Crystal	Space group	Theory	Result
tetragonal RhPt6Ag	No. 123	DFT-r2SCAN	E_f -0.01 eV/atom
orthorhombic Tl2GeO3	No. 36	r²SCAN+rVV10	E_f -1.35 eV/atom
monoclinic C6H10Cl2Cu2N2O2	No. 15	DFT-HSE06	calculated E_g 4.24 eV
Y3Ag4Ge2Si2	Immm	DFT-r2SCAN	volume-normalized absorption cross section of a small nanosphere in water (400–700 nm) 11 μm²/μm³; volume-normalized absorption cross section of a small nanosphere in water (700–1350 nm) 5.7 μm²/μm³
orthorhombic Ca3Au7Sn2Ge2	No. 44	DFT-r2SCAN	G 26.5 GPa; Young's modulus E 71.7 GPa; Poisson's ratio σ 0.35; ρ 10.6 g/cm³; hydrostatic bulk modulus 81.0 GPa; universal anisotropy index A^U 0.65
trigonal ZnMnCl6	No. 162	r²SCAN+U+rVV10	electron band mass 17.00 mₑ
tetragonal Ba2RhSbN	No. 123	r²SCAN+rVV10	ħω_p 4.12 eV; √⟨v_F²⟩ 6.66 ×10⁵ m/s; ρ_0 × λ 20.4 ×10⁻¹⁶ Ω m²; smallest intraband plasma frequency 1.74 eV; maximum plasma energy ħω_p 6.70 eV; resistivity × MFP along the best axis 8.18 ×10⁻¹⁶ Ω m²
hexagonal AgNbSe2	No. 194	DFT-r2SCAN	reflectivity at 450 nm 36 %; reflectivity at 550 nm 30 %; reflectivity at 633 nm 32 %; reflectivity at 650 nm 34 %
Cs4MgCl6	R-3c	DFT-r2SCAN	r2SCAN band gap without spin-orbit coupling 5.40 eV
TaPtZn	P-62m	DFT-r2SCAN	G 95.4 GPa; Young's modulus E 250 GPa; Poisson's ratio σ 0.31; ρ 15.9 g/cm³; hydrostatic bulk modulus 217 GPa; universal anisotropy index A^U 0.07
orthorhombic Pm(SO4)F	No. 62	DFT-r2SCAN	electron band mass 1.40 mₑ
MnH2F6	C2/c	r²SCAN+U+rVV10	electric field gradient V_zz at Mn 3.16 ×10²¹ V/m²; manganese electric field gradient (EFG) asymmetry parameter 0.53; absolute value of the nuclear quadrupole coupling constant of manganese 25.2 MHz; highest Mn NQR frequency 7.21 MHz; electric field gradient V_zz at H 3.65 ×10²¹ V/m²; hydrogen electric field gradient (EFG) asymmetry parameter 0.01
CuAlCr4Te8	F-43m	r²SCAN+rVV10	Cu 3d PDOS per atom integrated over occupied states 9.8; centroid of the occupied Cu 3d PDOS (E_VBM = 0) -2.44 eV; Al 3p PDOS per atom integrated over occupied states 1.8; Cr 3d PDOS per atom integrated over occupied states 4.8; centroid of the occupied Cr 3d PDOS (E_VBM = 0) -2.43 eV; Te 5s PDOS per atom integrated over occupied states 1.7
ZrTi2AuO	P4/mmm	DFT-r2SCAN	Fermi-level DOS projected onto Zr 4d orbitals (per eV per Zr atom) 0.41; Fermi-level DOS projected onto Ti 3d orbitals (per eV per Ti atom) 0.68; Fermi-level DOS projected onto Au 5d orbitals (per eV per Au atom) 0.067; Fermi-level DOS projected onto O 2p orbitals (per eV per O atom) 0.030
Ag4TeSe5	I4/m	DFT-r2SCAN	Fermi-level DOS projected onto Ag 4d orbitals (per eV per Ag atom) 0.22; Fermi-level DOS projected onto Te 5s orbitals (per eV per Te atom) 0.081; Fermi-level DOS projected onto Te 5p orbitals (per eV per Te atom) 0.18; Fermi-level DOS projected onto Se 4p orbitals (per eV per Se atom) 0.63
triclinic YCuSe2	No. 1	DFT-HSE06	calculated E_g (direct) 1.83 eV; bandgap calculated with spin–orbit coupling (SOC) 1.49 eV